Simulation summary

At the r2SCAN+rVV10 level, a C atom (in C2H6InO3; bonded to 3 H and O) of the adsorbed product of the step O-InMe2* + O3 → O-InMe(OOOMe)* (earlier: InMe3 binds at O-H and loses Me as CH4) on silanol-terminated SiO2 (α-cristobalite, (101) face) with 4.9 single ≡Si–OH sites per nm² (coverage 0.61 per nm²) (remark: the product may have lower forms) shows a d_C-H of 1.09 Å, a d_C-O of 1.43 Å and a height relative to the topmost heavy atom of the surface before adsorption of 2.1 Å.
According to r2SCAN, an O atom (bonded to 1 In, 1 Ga and 2 Zn; to 2 In and 2 Zn without the defect; 2.46 Å from the defect) at interstitial H (charge -1; as H on metal; nearest metals In at 1.8 Å, In at 1.9 Å, Zn at 2.2 Å, Zn at 2.9 Å and Zn at 3.2 Å) in amorphous phase of In-Ga-Zn-O with 1:1:2 cation stoichiometry (remark: such values missed their lab check; a learned potential made the glass; usually not the lowest form at this charge; includes a lasting rearrangement of the glass) has a ¹⁷O C_Q of 3.59 MHz and an EFG asymmetry parameter η of 0.52.
According to B3LYP-D4/C-PCM with no outer waters, the [CrCl(H2O)5]²⁺ complex in water (octahedral, quartet) has a Cr-Cl distance of 2.274 Å, a d_min(Cr–OH2) of 2.004 Å and a greatest chromium–oxygen bond length to an aqua ligand of 2.041 Å.
At the optB88-vdW//r2SCAN+rVV10 level, bis(tert-butylimido)bis(dimethylamido)molybdenum adsorbed on a full inhibitor layer of pyridine (bound by pyridine → C5H4N* + ½ H2; 4.5 per nm²), less one molecule per cell, on pristine TiN(100) (1.78 nm² cell) (remark: not checked against measurements) shows a molecular E_ads, negative for exothermic adsorption of -0.97 eV.
At the r2SCAN on r2SCAN+rVV10 geometries level, one Kr atom in amorphous SiC:H with a hydrogen content of 42 at.% (simulation cell Si40C44H60) (at one cell's bottleneck, centred 1.42 Å from the nearest atom of the undisturbed glass, closest contact Kr to H 2.28 Å) (remark: not checked against measurements; the glass is a bond-switching model) shows a permeation activation energy E_P (maximum along the most favorable pathway through the glass, measured from the free gas) of 3.44 eV and an overall diffusion barrier along the optimal minimum-energy path (MEP) through the glass, referenced to the lowest-energy site of 2.48 eV.
According to r2SCAN, the F–vacancy complex (F_O–V_O) in monoclinic HZO (space group Pc, #7) (polar orthorhombic phase, Hf and Zr in alternate (001) planes, charge +1, on the O site with 2 Hf at 2.12 to 2.24 Å and 2 Zr at 2.15 to 2.26 Å and the O site with 2 Hf at 2.04 to 2.13 Å and 1 Zr at 2.17 Å, atom: Hf with 5 O at 2.09 to 2.15 Å and 1 F at 2.15 Å, 2.0 Å from the defect) has a Hf Bader charge q (ground state) of 2.33 e and a Bader charge difference Δq of Hf (defective minus pristine crystal) of -0.33 e.
At the LC-ωPBE-D3(BJ)/SMD//B3LYP-D4 with no outer waters level, the aqueous conversion of [V(OH)3(H2O)3] (octahedral, triplet) to [V(OH)3(H2O)2] (trigonal bipyramidal, triplet) (balanced by liquid water) (remark: not checked against measurements) shows a standard free energy change ΔG° at 25 °C of -22.0 kJ mol⁻¹.
At the B3LYP-D4/C-PCM level, the fourth transition state in the aqueous cleavage of the Si-N bond of Si(NH2)F2-NH2 (a cluster model of silicon nitride) by water (3 further explicit waters, in pure water, associative path; at this point: Si-N breaks) shows a Si-N bond distance (bond to the leaving group) of 3.172 Å and an imaginary frequency magnitude of 83 cm⁻¹.
At the PBEsol level, O in place of N in the a-HfO2 stack between TiN(111) electrodes, with an added 5.2 O/nm² (3.6 Å inside the electrode from interface 1, at a site bonded to 6 Ti, 8.6×10¹³ per cm²) (remark: one site in one model) shows an oxygen Bader charge of -1.39 e.
At the LAK ΔSCF on r2SCAN geometries level, an In atom (with a share of the trapped electrons; neighbours O at 2.22, 2.30, 2.31 and 2.42 Å; nearest metal Ga at 2.57 Å; 2.07 Å from the defect) at an O vacancy holding one H (charge -1; as H on metal; the missing O was bonded to 2 In, 1 Ga and 1 Zn; nearest metals Ga at 1.9 Å, Zn at 1.9 Å, In at 2.1 Å, In at 2.3 Å and In at 3.7 Å) in amorphous phase of In-Ga-Zn-O with 3:1:2 cation stoichiometry (remark: not checked against measurements; a learned potential made the glass; metals trap two of the electrons, and in HSE06 such forms are almost never as stable as charge +1; without the cell's charged background, about 0.2 eV higher per unit of positive charge) shows an In 3d core-level binding energy shift relative to the In average in the defect-free film of 0.19 eV.
According to PBE0-D3(BJ), the gas-phase reaction SH → S + H (remark: not checked against measurements) has a bond dissociation enthalpy (BDE) at 298 K of 351.5 kJ mol⁻¹ and a ΔS of reaction at T = 298 K and p = 1 bar of 87 J/(mol K).
According to ωB97X-D3(BJ), the transition state of the gas-phase reaction MoCp2 + HOSiH2OSiH2OH → MoH(OSiH2OSiH2OH)Cp2 (singlet path; second reactant: a molecular model of a pair of neighbouring silanols; surface modeled: silica) has an imaginary frequency magnitude of 1328 cm⁻¹ and a Hirshfeld group charge Q of the atoms originating from the first reactant of 0.28 e.
At the DD-PBE0 on HSE06 geometries level, the Al–In complex (Al_Si–In_Si) in diamond cubic silicon (space group Fd-3m, #227) (charge -1, spin 1/2, about C3v symmetry, nucleus: Si with 4 Si at 2.35 to 2.36 Å, 3.68 Å from the atom with the most spin, mean of 3 alike) shows an atomic spin population (Voronoi partitioning) of 0.028 electrons.
According to r2SCAN, oxygen vacancy (V_O) close to the interface between amorphous HfO2 and amorphous InGaZnO4 (2.6 Å into the amorphous InGaZnO4 from interface 2, total charge +1, reaction: H in the O vacancy → the vacancy + H on a nearby anion) (remark: one path at one site in one model; not checked against measurements) has a forward barrier height of 1.62 eV, a reverse activation energy of 1.42 eV and an energy difference between final and initial states, E_f − E_i of 0.19 eV.
According to r2SCAN ΔSCF on r2SCAN+rVV10 geometries, a C atom (bonded to 3 H and C; C-C 1.47 Å) of intact adsorbed acetylacetone (enol) on bare α-Al2O3(0001) (coverage 0.73 per nm²) (remark: at best metastable, as a reacted form is lower) has a C 1s binding energy (referenced to the vacuum level of the adsorbate-free surface, calibrated to one measured line) of 291.10 eV.
At the LDA on r2SCAN+rVV10 geometries level, t-PbTi0.833Zr0.167O3, 180° domain wall, (100) wall plane (one random arrangement of 180 sites) (remark: not checked against measurements; the walls aren't all flat) shows a wall energy of 180 mJ/m².
According to scalar-relativistic PBE0, an isolated pair of neutral As and Rb atoms (lowest electronic state found, relative to the separate atoms) (remark: not checked against measurements) has a pair potential V(r) at r = 0.3 Å of 7873.8 eV, a pair potential V(r) at r = 0.35 Å of 5302.5 eV, a pair potential V(r) at r = 0.4 Å of 3700.5 eV, a pair potential V(r) at r = 0.45 Å of 2636.5 eV, a pair potential V(r) at r = 0.5 Å of 1941.3 eV and a pair potential V(r) at r = 0.6 Å of 1092.5 eV.
According to harmonic transition-state theory on r2SCAN+rVV10//rev-vdW-DF2, the reaction Ru(dmpd)2* → Ru(dmpd)* + dmpd* on Ru(0001) (dmpd: 2,4-dimethylpentadienyl) (remark: the same calculation in rev-vdW-DF2 missed its lab check on barriers; the saddle is mainly another motion than the bond's breaking; further bonds break past the saddle) has a log10 of the rate constant of the forward reaction in s⁻¹ at 200 °C of 4.4, a log10 of the rate constant of the forward reaction in s⁻¹ at 300 °C of 6.0, a log10 of the rate constant of the forward reaction in s⁻¹ at 400 °C of 7.1, a log10(k_rev/s⁻¹) at 300 °C, per site at unit coverages of -28.2 and a log10 of the reaction probability per gas-surface collision at 300 °C of 0.0.
At the r2SCAN with HSE06 band edges level, vanadium on the Hf site in monoclinic hafnium oxide (space group P21/c, #14) (remark: such peaks were too low in GaN; this method missed its lab check on levels) shows a PL peak position for radiative electron capture by the 0 charge state of 1.97 eV.
At the LDA level, polar orthorhombic (Pca21) Hf0.5Zr0.5O2 with Ge on 6.25% of the cation sites and uncompensated vacancies on 1.56% of the O sites (stress-free, one quasi-random Hf15Zr15Ge2O63 cell, uniform polarization reversal through the tetragonal structure) (remark: not checked against measurements; the tetragonal structure is distorted) shows an activation barrier for ferroelectric switching of 39.8 meV per formula unit, a ΔE between final and initial polarization states, E_final − E_initial, with dopants kept on their original sites of 23.9 meV per formula unit and a spontaneous polarisation along c, taken as half the switched charge of 47.9 μC/cm2.
According to LAK + Landauer transport, Si at the Σ3 (111)[1-10] symmetric tilt grain boundary in bcc Mo (substituting for Mo, 1.45 solute atoms per nm²) (remark: the same calculation in r2SCAN missed its lab check on pure metals' clean boundaries) has a segregation-induced change in GB specific resistance of 0.139 fΩ m², a RA of 0.943 fΩ m², an electron reflection coefficient R (mean) of 52.3 % and a G/A (Landauer) of 0.5543 ×10¹⁵ S/m².
At the r2SCAN+rVV10 level, multilayer WSe2 with 8 layers in the AbA-BcB-CaC-AbA-BcB-CaC-AbA-BcB configuration (sites lettered from the bottom, anions in capitals) shows a distance between neighboring atomic planes at the interface of layers 7 and 8 from the bottom of 3.281 Å.
According to HSE06 on r2SCAN geometries, an O atom (bonded to 2 Ga and 1 Zn; 3.01 Å from the defect) at interstitial H (charge +1; as a hydroxyl; nearest metals Ga at 2.5 Å, Zn at 2.6 Å, Zn at 2.6 Å, Zn at 2.7 Å and Zn at 2.7 Å) in amorphous In-Ga-Zn oxide (In:Ga:Zn = 1:3:2) (remark: such values missed their lab check; a learned potential made the glass) has a ¹⁷O C_Q of 4.96 MHz.
According to ωB97M-V//ωB97X-D3(BJ), the reaction SeH(SH)⁺(g) → Se(SH)(g) + H⁺(g) (remark: not checked against measurements) has a reaction energy for dissociation at 0 K of 7.52 eV.
According to a collision-limit estimate on CCSD(T)//PBE0-D3(BJ), the gas-phase reaction BMe2(OtBu) → BMe(OtBu) + Me (remark: not checked against measurements) has a log10 of the upper-bound first-order rate constant (s⁻¹) in the high-pressure limit at 200 °C of -26.8, a log10 of the upper-bound first-order rate constant (s⁻¹) in the high-pressure limit at 300 °C of -18.9 and a log10 of the upper-bound first-order rate constant (s⁻¹) in the high-pressure limit at 400 °C of -13.3.
At the PBEsol level, decohesion at a (0001) layer of vanadium atoms substituting for cobalt in hexagonal cobalt (space group P63/mmc, #194) (4.78 V per nm² or 1 per 4 primitive cells of the plane, neutral cell, cut between atomic planes 1.98 Å apart) (remark: not checked against measurements) shows a relaxed work of separation W_sep (both surfaces combined) of 5.24 J/m2.
According to r2SCAN+rVV10, tetrakis(dimethylamido)hafnium adsorbed on a full inhibitor layer of acetylacetone (enol) (bound by Hacac + OH* → C5H7O2* + H2O; 2.0 per nm²), less one molecule per cell, on OH-terminated amorphous TiO2 (4.1 OH nm⁻²) (1.46 nm² cell) (remark: not checked against measurements; one patch of a glass that a learned potential made) has a molecular E_ads, negative for exothermic adsorption of -1.77 eV.
At the HSE06 on r2SCAN geometries level, an O atom (neighbours Ga at 1.84 Å (which has 3 O), Zn at 1.96 Å (4 O), In at 2.23 Å (6 O); 3.27 Å from the defect) at an O vacancy (charge +1; the missing O was bonded to 2 In and 1 Ga; nearest metals Ga at 1.9 Å, In at 2.2 Å, In at 2.3 Å, Zn at 2.9 Å and In at 3.7 Å) in amorphous phase of In-Ga-Zn-O with 1:2:1 cation stoichiometry (remark: not checked against measurements; a learned potential made the glass; this form is never the stable one in HSE06) shows an A_iso(¹⁷O) of -32.6 MHz, an oxygen-17 principal hyperfine parameter A of smallest magnitude of -24.4 MHz, a ¹⁷O hyperfine coupling A_yy (intermediate-magnitude principal value) of -24.7 MHz and a ¹⁷O hyperfine principal value (largest in magnitude) of -48.7 MHz.
According to PBE0-D3(BJ)//ωB97X-D3(BJ), gaseous Ni(OMe)⁻ (triplet, anion of: methoxonickel) (remark: the singlet is spin-contaminated, so the true gap is probably about twice this; a ground state's spin is unsure) has an electronic energy difference (singlet minus triplet) of 0.21 eV.
At the harmonic transition-state theory on r2SCAN+rVV10//rev-vdW-DF2 level, the AlCl2* + CuI* → AlCl2I* + Cu* step on the (001) surface of θ-CuAl2 with Al termination (remark: the same calculation in rev-vdW-DF2 missed its lab check on barriers; the surface itself rearranges; the saddle is only one stage's, and another may be higher; DFT didn't follow the whole path) shows a log10(k_rev/s⁻¹) at 300 °C, per site at unit coverages of 7.8.
At the PBEsol at r2SCAN's lattice level, the Zn–H complex (Zn_In–H_i) in bixbyite indium oxide (charge 0, C1 symmetry) shows a length of the defect's H-O bond of 1.036 Å and a H···A distance (A = nearest acceptor faced by the defect H, here O) of 1.563 Å.
According to rev-vdW-DF2, the reaction RuCl* → Ru* + Cl* on Al-terminated RuAl(100) precovered with 5.6 CH3 per nm² (1.07 nm² cell) (remark: this method missed its lab check on clean surfaces' barriers) has an E_a from the adsorbed reactant of 0.07 eV, a reverse E_a relative to isolated adsorbed products of 0.28 eV and a ΔE_a,app (covered − clean), with gas-phase reference states of -0.06 eV.